Simulation summary

Calculations on Al(CH₃) adsorbed on Al/Rh-terminated RhAl(110) precovered with 5.9 Al(CH₃) per nm² (slab area 1.01 × 10⁻¹⁴ cm² per cell) with rev-vdW-DF2 yield a shortest adsorbate-to-substrate Al–Rh bond distance of 2.44 Å, a minimum Al(ads)-Al(surf) bond distance of 2.81 Å, an intra-adsorbate Al–C bond length of 1.98 Å and an intra-adsorbate C–H bond length of 1.10 Å.